Calculated properties

Calculations on Bi2S3 (R-3m) (-0.75% biaxial strain in the (0001) plane) with optB88-vdW yield a calculated VBM–CBM gap of 0.6 eV. As measured, unstrained Bi2S3 (Pnma) has a band gap of 1.3 eV (298 K).